| Compound | System | Method | Remark | Result |
|---|---|---|---|---|
| clean (110) surface of tungsten | Co atom (in C11H10Co2O5; bonded to 5 C and Co, and to W of the surface) of the adsorbed product of the step CCTBA → CO* + C11H10Co2O5* (CCTBA dissociates at its Co-C bond), adsorbate coverage of 0.88 per nm² | PBEsol ΔSCF on r2SCAN+rVV10 geometries | its lab check passed, but had no case like this; its calibration, in a metal, may not carry over; the product may have lower forms; less sure for a transition metal in a compound | Co 2p3/2 binding energy (referenced to the Fermi level, calibrated to one measured line) 779.36 eV |
| clean (0001) surface of cobalt | surface Co atom (bonded to 9 Co, and to O of the adsorbate; 0.1 Å above the adsorbate-free surface's top heavy atom; one of 3 alike) beside intact adsorbed CF3COOH, adsorbate coverage of 1.19 per nm² | PBEsol ΔSCF on r2SCAN+rVV10 geometries | its lab check passed, but had no case like this; its calibration, in a metal, may not carry over; about the mean of a spin-split line | Co 2p3/2 binding energy (referenced to the Fermi level, calibrated to one measured line) 778.13 eV |
| bare monoclinic ZrO2(-111) | Co atom (in C12H10Co2O6; bonded to 4 C and Co, and to O of the surface) of reacted dicobalt hexacarbonyl tert-butylacetylene (rearranged), coverage 0.75 per nm² | r2SCAN ΔSCF on r2SCAN+rVV10 geometries | its lab check passed, but had no case like this; its calibration, in a metal, may not carry over; other products may be lower; less sure for a transition metal in a compound | Co 2p3/2 binding energy (referenced to the vacuum level of the adsorbate-free surface, calibrated to one measured line) 786.52 eV |
| clean (111) surface of copper | Co atom (in C4CoO4; bonded to 4 C, and to 3 Cu of the surface; one of 2 alike) of reacted Co2(CO)8 (split into 2 × C4CoO4 (on Cu)), adsorbate coverage of 1.14 per nm² | RPBE ΔSCF on r2SCAN+rVV10 geometries | its lab check passed, but had no case like this; its calibration, in a metal, may not carry over; other products may be lower; less sure for a transition metal in a compound | Co 2p3/2 binding energy (referenced to the Fermi level, calibrated to one measured line) 779.88 eV |
| bare Mo(110) | Co atom (in C11H10Co2O5; bonded to 4 C and Co, and to 2 Mo of the surface) of the adsorbed product of the step CCTBA → CO* + C11H10Co2O5* (CCTBA dissociates at its Co-C bond), coverage 0.89 per nm² | RPBE ΔSCF on r2SCAN+rVV10 geometries | its lab check passed, but had no case like this; its calibration, in a metal, may not carry over; the product may have lower forms; less sure for a transition metal in a compound | Co 2p3/2 binding energy (referenced to the Fermi level, calibrated to one measured line) 779.01 eV |
| (111)-oriented CoSi₂ with a bare surface ending in the atomic planes Si, Co, Si | surface Co atom (bonded to 7 Si, and to I of the adsorbate; 0.5 Å below the adsorbate-free surface's top heavy atom; one of 2 alike) beside intact adsorbed TiI4, adsorbate coverage of 0.91 per nm² | r2SCAN ΔSCF on r2SCAN+rVV10 geometries | its lab check passed, but had no case like this; partly dissociated, with a bond stretched by over 18%; its calibration, in a metal, may not carry over; at best metastable, as a reacted form is lower | Co 2p3/2 binding energy (referenced to the Fermi level, calibrated to one measured line) 778.33 eV |